Calculated properties

| Compound | Space group | System | Theory | Mean surface energy [J/m²] | Mean tensile surface stress averaged over directions [N/m] |
|---|---|---|---|---|---|
| orthorhombic Ta3MnRu4(001) | No. 47 | outermost layer MnRu, subsurface Ta and, on the other side, outermost layer Ta, subsurface Ru | r²SCAN | 2.34 | 3.3 |